isolated neutral Ca–I diatomic system, lowest-energy state found, zero impact parameter, as a function of c.m. collision energy
functional: scalar-relativistic PBE0
remark: not checked against measurements
classical turning point at 1 eV: 2.088 angstrom
classical turning point at 3 eV: 1.992 angstrom
classical turning point at 10 eV: 1.786 angstrom
classical turning point at 30 eV: 1.507 angstrom
classical turning point at 100 eV: 1.168 angstrom
classical turning point at 300 eV: 0.872 angstrom

surface reaction Al(CH3)2(ads) + MoO2Br2(ads) → Al(CH3)2Br(ads) + MoO2Br(ads) on Mo(111)
functional: optB88-vdW//rev-vdW-DF2
remark: this method puts whole depositions too far uphill
reaction energy for separately adsorbed reactants and products: -0.39 eV

amorphous InGaZnO4, Zn atom (neighbours O at 1.95, 1.95, 1.98 and 2.02 Å; nearest metal In at 2.97 Å; 3.88 Å from the defect) at interstitial H (charge +1; as a hydroxyl; nearest metals Zn at 2.3 Å, Zn at 2.6 Å, Zn at 2.6 Å, Zn at 2.7 Å and Ga at 2.8 Å)
functional: HSE06 on r²SCAN geometries
remark: such values missed their lab check; a learned potential made the glass; the sign means little, as η is near 1
⁶⁷Zn quadrupole coupling C_Q (eQV_zz/h): 16.4 MHz
electric-field-gradient (EFG) asymmetry η: 0.97

the gas-phase ion-pair formation e⁻ + IrH(CO)3 → Ir(CO)3⁺ + H⁻ + e⁻
functional: PBE0-D3(BJ)//ωB97X-D3(BJ)
remark: not checked against measurements
thermodynamic threshold (T = 0 K): 10.43 eV

amorphous In-Zn oxide (In:Zn = 1:5), Zn atom (bonded to 5 O; to 4 O without the defect; 3.62 Å from the defect) at an O vacancy holding one H (charge +1; as H on metal; the missing O was bonded to 4 Zn; nearest metals Zn at 2.0 Å, Zn at 2.1 Å, Zn at 2.2 Å, Zn at 2.6 Å and Zn at 3.6 Å)
functional: r²SCAN
remark: not checked against measurements; a learned potential made the glass; includes a lasting rearrangement of the glass; without the cell's charged background, about 0.2 eV higher per unit of positive charge; with the core hole its sign may differ
initial-state Zn 1s core-level shift (CLS) from the mean Zn binding energy in the defect-free film: -0.04 eV
initial-state ΔBE(Zn 1s) vs. the same atom without the defect: -0.31 eV

fcc Rh(111) / 1 atomic plane of hcp Ru(0001) / fcc Rh(111) junction, listed from the bottom up, strained by up to 0.4%, close-packed rows parallel, the two leads twinned
functional: r²SCAN + Landauer transport
remark: this method missed its lab check on sharp joins of pure metals; an idealized interface; it has moments that may be an artifact
specific resistance (resistance × area): 0.247 fΩ m²
1 − T̄ (T̄ = mean electron transmission probability): 35.3 %
ballistic Landauer conductance per unit area: 1.430 ×10¹⁵ S/m²

InTaSe2 (space group P-6m2), r²SCAN geometry
functional: r²SCAN + Boltzmann transport with a constant mean free path
remark: this method missed its lab check; the lattice has imaginary phonons at 295 K in one or more functionals; a component's sign depends on the scattering that is assumed
295 K ordinary Hall coeff. (low field, B along a, − for electrons, + for holes): 7.23 ×10⁻¹⁰ m³/C
normal Hall coefficient at 295 K in a weak magnetic field parallel to c (negative for n-type conduction): 1.03 ×10⁻¹⁰ m³/C
low-field ordinary Hall constant at 295 K, averaged over field directions (positive if hole-like): 5.16 ×10⁻¹⁰ m³/C

sinoite (Si2N2O), vacancy on the silicon sublattice, charge -1, spin 1/2, about C1 symmetry, nucleus: Si with 1 O at 1.63 Å and 3 N at 1.71 to 1.74 Å, 1.71 Å from the atom with the most spin, the lower in isotropic coupling's size of 2 such
functional: r²SCAN on HSE06 geometries
remark: this charge is never the stable one
integrated spin magnetization in the atom's Voronoi volume: 0.004 electrons

Σ9 (7 7 10)/(-1 -1 14)[1-10] asymmetric tilt grain boundary in bcc W
functional: r²SCAN
remark: not checked against measurements
interfacial work of separation: 5.13 J m-2

the reaction Ta(CH3NCH2)(N(CH3)2)4* → Ta(N(CH3)2)4* + CH3NCH2* on Al-terminated Al3Ta(110)
functional: harmonic transition-state theory on rev-vdW-DF2
remark: this method missed its lab check on barriers
log10(k_f/s⁻¹) at 200 °C: 3.6
log10(k_f/s⁻¹) at 300 °C: 5.4
log10(k_f/s⁻¹) at 400 °C: 6.8
log10(k_rev/s⁻¹) at 300 °C, per site at unit coverages: -0.4

gas-phase ion-pair formation e⁻ + Mg(OH)(OiPr) → Mg(OiPr)⁺ (rearranged) + OH⁻ + e⁻
functional: B2GP-PLYP-D3(BJ)//ωB97X-D3(BJ)
remark: not checked against measurements
thermodynamic threshold (T = 0 K): 10.01 eV

gaseous Ge(OH)(OiPr), name: hydroxo(isopropoxo)germanium
functional: ωB97M-V//ωB97X-D3(BJ)
O 2p contribution to the hole orbital after ionisation without geometry relaxation: 44 %
Ge 4s contribution to the hole orbital after ionisation without geometry relaxation: 23 %
Ge 4p contribution to the hole orbital after ionisation without geometry relaxation: 19 %
H 1s contribution to the hole orbital after ionisation without geometry relaxation: 8 %
RMS radius of the orbital vacated by vertical ionization: 1.8 angstrom

indium gallium oxide (amorphous, 3 In per 1 Ga), In atom (bonded to 5 O and 1 H; to 6 O without the defect; 1.94 Å from the defect) at an O vacancy holding two H (charge 0; as two H on metals; the missing O was bonded to 1 In and 2 Ga; nearest metals Ga at 1.9 Å, Ga at 2.0 Å, In at 2.3 Å, In at 3.2 Å and Ga at 3.2 Å)
functional: HSE06 on r²SCAN geometries
remark: such values missed their lab check, which had only other elements; a learned potential made the glass
C_Q (e²qQ/h) of ¹¹⁵In: -179 MHz

β-Si3N4, antimony replacing nitrogen, defect charge 0, N site with CN = 3, host d(N–Si) = 1.73–1.74 Å
functional: r²SCAN
remark: such values missed their lab check
nitrogen 1s initial-state chemical shift in binding energy, referenced to the perfect lattice and averaged over the 2 atoms in the lower-valued of 2 distinct sets lying 2.9 Å from the centre of the defect: -0.27 eV
initial-state ΔE_B(N 1s) w.r.t. perfect crystal (avg. of 2 atoms at r = 2.9 Å from defect center, higher-valued of 2 site types at this r): -0.08 eV
initial-state E_B(defective) − E_B(pristine) for N 1s, averaged over 2 atoms 3.1 Å from the defect center: 0.07 eV
N 1s initial-state CLS (binding-energy scale, perfect-crystal reference) of one atom at a distance of 3.2 Å from the defect centre: 0.17 eV
initial-state E_B(defective) − E_B(pristine) for N 1s, averaged over 2 atoms 3.3 Å from the defect center: 0.17 eV
N 1s initial-state CLS (binding-energy scale, perfect-crystal reference) of one atom at a distance of 3.6 Å from the defect centre: 0.21 eV

gaseous ZnEt(OMe)⁺, doublet, cation of: ethyl(methoxo)zinc
functional: ωB97X-D3(BJ)
Hirshfeld atomic charge of Zn: 0.67 e
ethyl group Hirshfeld charge q(Et): 0.00 e
Hirshfeld charge on the methoxy ligand: 0.34 e
Zn Hirshfeld spin population: 0.03
Hirshfeld spin density on the ethyl group: -0.01
sum of Hirshfeld atomic spin populations over the methoxo ligand: 0.98

Al2CuMg (space group Cmcm), monocrystalline with (010) top facet, current flow in the plane of that facet and normal to [100], zero surface specularity
functional: r²SCAN + a Boltzmann size-effect model
remark: not checked against measurements; its bulk resistivity comes from a calculation that missed its lab check
295 K resistivity of a square nanowire, 5 nm × 5 nm cross-section: 20.1 micro-ohm cm
295 K resistivity of a square nanowire, 10 nm × 10 nm cross-section: 12.9 micro-ohm cm
295 K resistivity of a square nanowire, 20 nm × 20 nm cross-section: 9.10 micro-ohm cm

loss of one H atom from adsorbed CH4 to the Ir(211) surface, leaving CH3* and H*
functional: harmonic transition-state theory on RPBE//rev-vdW-DF2
log10(k_rev/s⁻¹) at 300 °C, per site at unit coverages: 5.3
log10 of the reactive sticking probability at 300 °C: -5.2

MoP (space group P-6m2), substrate-free layer, 1.13 nm thick, parallel to the (11-20) plane, 7 monolayers
functional: RPBE on rescaled r²SCAN geometries
remark: functionals differ widely on its moments
DOS at E_F: 0.668 states/(eV atom)

the reaction RuCp2(g) + 1/2 [Al(N(CH3)2)3]2(g) → RuAl(s) + 2 CpH(g) + 3 CH3NCH2(g) + 1/2 H2(g)
functional: ωB97M-V with measured sublimation enthalpies and rev-vdW-DF2's formation energy of the solid
remark: this method missed its lab check
reaction enthalpy at 298 K: 4.18 eV

amorphous phase of In-Ga-Zn-O with 1:3:6 cation stoichiometry, O atom (bonded to 1 Ga and 3 Zn; 3.97 Å from the defect) at interstitial H (charge -1; as a hydroxyl; nearest metals Ga at 2.4 Å, Zn at 2.5 Å, Zn at 2.6 Å, Zn at 2.7 Å and Ga at 2.9 Å)
functional: LAK on r²SCAN geometries
remark: such values missed their lab check; a learned potential made the glass; metals trap two of the electrons, and in HSE06 such forms are almost never as stable as charge +1; includes a lasting rearrangement of the glass
¹⁷O quadrupole coupling C_Q (eQV_zz/h): 2.74 MHz

a bilayer of MoSSe (Se-Mo-S from the bottom) on WSe2 in AbA CaC stacking, sites lettered from the bottom, anions in capitals, strained to a common lattice
functional: DFT-LDA
remark: not checked against measurements
computed E_gap: 1.3 eV

elementary step *SiIOC(CH3)(CHC(CH3)(O)) → *acac + *SiI over CoSi2(111) (Si-terminated), acac: acetylacetonate
functional: r²SCAN+rVV10//rev-vdW-DF2
remark: the same calculation in rev-vdW-DF2 missed its lab check
barrier height from the adsorbed reactant to the transition state: 1.52 eV

electron-induced loss of a singly charged hydrogen cation from gas-phase WHCl3 leaving neutral WCl3 and 2 free electrons
functional: PBE0-D3(BJ)//ωB97X-D3(BJ)
remark: not checked against measurements
thermodynamic threshold (T = 0 K): 16.36 eV

gas-phase dissociative ionization e⁻ + InMe(SiH3) → InMe⁺ + SiH3 + 2 e⁻
functional: r²SCAN-D4//ωB97X-D3(BJ)
remark: not checked against measurements
thermodynamic threshold (T = 0 K): 8.39 eV

Cu_i in amorphous SiO2, charge state q = 0, lowest-energy site per supercell, averaged over supercells
functional: DD-PBE0 on r²SCAN geometries
remark: not checked against measurements; a learned potential made the glass; this method may prefer other sites
solution energy relative to a free Cu atom: 0.37 eV

amorphous SiO2 with a surface OH density of 4.1 nm⁻², band of the rock of CH3 bonded to N (the 2nd highest in wavenumber of 4 such; 2 modes per cell) at the reacting site before the step O-H* + O-SiMe2(NMe2)* → (O)2SiMe2* + HNMe2 (earlier: SiMe2(NMe2)2 binds at O-H and loses NMe2 as HNMe2), A_cell = 1.5 nm²
functional: rev-vdW-DF2
remark: not checked against measurements; one small patch, and a learned potential made the glass
out-of-plane IR intensity per cell: 47 km/mol

L12 Al3Zr (space group Pm-3m), monocrystalline with (111) top facet, current flow in the plane of that facet and normal to [10-1], zero surface specularity
functional: r²SCAN + a Boltzmann size-effect model
remark: not checked against measurements; its bulk resistivity comes from a calculation that missed its lab check
ρ_film (5 nm, 295 K): 18.2 micro-ohm cm
ρ_film (10 nm, 295 K): 14.1 micro-ohm cm
ρ_film (20 nm, 295 K): 11.9 micro-ohm cm

W(CO)6 on unpassivated TiN(100), molecular adsorption, coverage 0.86 nm⁻²
functional: r²SCAN+rVV10
deformation energy of the surface: 0.92 eV
adsorbate contribution to the deformation energy: 2.01 eV
adsorbate-slab interaction energy, excluding deformation energies: -4.63 eV
nonlocal correlation contribution to the adsorption energy (dispersion): -0.74 eV

AlCl(SH) + Cl channel of gas-phase AlCl2(SH) dissociation
functional: CCSD(T)//ωB97X-D3(BJ)
remark: not checked against measurements
BDE(0 K): 4.98 eV

gaseous OsO2, name: osmium dioxide
functional: CCSD(T)//ωB97X-D3(BJ)
remark: not checked against measurements; not a one-electron transition, so may not be a spectrum's first strong band
VDE (anion): 2.95 eV

Fe3C-type Pt3Si, r²SCAN meta-GGA geometry, axes labelled b, a, c from longest to shortest
functional: r²SCAN+SOC
Sharvin conductance per unit area through the (001) plane: 0.196 ×10¹⁵ S/m²
Sharvin conductance per unit area through the (100) plane: 0.173 ×10¹⁵ S/m²
Sharvin conductance per unit area through the (010) plane: 0.228 ×10¹⁵ S/m²
Sharvin conductance per unit area through the (110) plane: 0.196 ×10¹⁵ S/m²
Sharvin conductance per unit area through the (101) plane: 0.184 ×10¹⁵ S/m²
Sharvin conductance per unit area through the (011) plane: 0.213 ×10¹⁵ S/m²

the gas-phase dissociative ionization e⁻ + CrO2(OH) → CrO2⁺ + OH + 2 e⁻
functional: ωB97M-V//ωB97X-D3(BJ)
remark: not checked against measurements; the double hybrid and the other functionals disagree
thermodynamic threshold (T = 0 K): 13.71 eV